Simulation summary

Task: estimate the PBEsol result for FeMn3Ca2C4 in C2.
Answer: formation energy -0.21 eV per atom

Task: estimate the r2SCAN result for In3PdSc4 in P4/mmm.
Answer: formation energy -0.65 eV per atom

Task: estimate the r2SCAN result for Pb8Sc5Zr3 in Cm.
Answer: formation energy -0.36 eV per atom

Task: estimate the LDA result for Sc2SbS in R3m (remark: doubtful: it includes the strain energy of another functional's geometry).
Answer: formation energy -1.53 eV per atom

Q: What does SevenNet-0 (machine-learned potential) give for RuCaSrH6 in F-43m?
A: The formation energy is -0.63 eV per atom.

Q: What does r2SCAN give for Rb4K8SbAsBi2 in Imm2?
A: The formation energy is -0.47 eV per atom.

Q: What does HSE06 give for SnAgMg in I4/mmm (remark: doubtful: it includes the strain energy of another functional's geometry)?
A: The formation energy is -0.08 eV per atom.

Q: What does PBEsol give for V3GeO8 in Immm?
A: The formation energy is -2.27 eV per atom.

Task: estimate the PBEsol result for ordered In0.2Ga0.6Al0.2P in Cm.
Answer: formation energy -0.39 eV per atom

Q: What does PBEsol give for Ag3AuBa3 in C2/m?
A: The formation energy is -0.35 eV per atom.

Q: What does r2SCAN give for Ti3VMoC5 in Cm?
A: The formation energy is -0.78 eV per atom.

Q: What does r2SCAN give for Pt4Bi3SbSe4 in Cm?
A: The formation energy is -0.39 eV per atom.